Computed values

Compound, System, Functional, Work function [eV]
HfCuSi2, "(100) slab, ~7 Å thick, outermost Cu replaced by Ni", HSE, 4.3